MgCd2HgS4 (space group Pm, No. 6), -1.2% uniaxial strain along [001] / PBEsol (remark: doubtful) / static εr 10.4